Within DFT-r2SCAN, Nb4O9(O2) [P1, #1] is found to have a hole self-trapping energy of 0.78 eV and a depth of the self-trapped hole's level of 1.93 eV.

molybdenum trioxide [P63/m, #176] was studied in DFT-r2SCAN, where its energy of formation equals -2.0 eV/atom. Measurements on MoO3 (MoO3 type, Pnma) find a formation enthalpy of -745.6 kJ/mol (298 K).

Within DFT-r2SCAN, the (010) surface of SnIr2Te2S [Pc] (remark: on (010), C next to Ir, H to Ir and Sn) is found to have an energy of CH4's fragments side by side in r2SCAN of 0.04 eV.

Within DFT-r2SCAN, AcRu2Ge2 [Pnma, #62] is found to have a shear modulus of 27 GPa and a Young's modulus of 74 GPa.

sodium tellurite [P21/c, #14] was studied in DFT-HSE06, where its computed least direct gap equals 4.39 eV and its computed band gap with spin-orbit coupling equals 4.31 eV.

The He_i defect in Na3Lu5Ag2O10 [R-3m, #166] was studied in DFT-r2SCAN, where its change of the cell's net moment with one He atom added equals 0.00 μB.

Within DFT-r2SCAN, TiMoGe4 [P6222, #180] is found to have a shear modulus of 112 GPa and a Young's modulus of 269 GPa.

Mg2SnSe3 [C2/c, #15] was studied in DFT-r2SCAN, where its shear modulus equals 35 GPa and its Young's modulus equals 87 GPa.

Within DFT-r2SCAN, LiCuMgSe2 [P3m1, #156] is found to have a binding energy of a hydrogen-like acceptor of 121.3 meV, an orbital radius of a hydrogen-like acceptor of 4.2 Å, a binding energy of a hydrogen-like donor of 10.1 meV, an orbital radius of a hydrogen-like donor of 48.0 Å and a static permittivity that screens a point charge of 14.8.

Within r²SCAN, against HSE06's band edges, the H_i defect in BeSiP2 [Pna21, #33] is found to have a defect's donor level, below the conduction-band bottom of 0.82 eV, a defect's acceptor level, above the valence-band top of 1.07 eV, a defect's deepest level, from the nearer band edge of 0.82 eV and a formation energy of interstitial H⁺ at the valence-band top of 1.07 eV.

The (10-10) facet of HfTa2Co2CuInSnGe [P3m1, #156] (treated as non-magnetic) was studied in DFT-r2SCAN (remark: may be polar), where its surface energy equals 2.3 J/m2.

Ca7La4Ge6 [C2/m, #12] was studied in DFT-r2SCAN (remark: the magnetic order is undecided), where its largest atomic moment equals 0.26 μB, its magnetisation equals 0.00 T, its size of the spin polarisation at Fermi level equals 0.00 % and its lead of parallel spins over the best other order equals 0.0 meV per magnetic atom.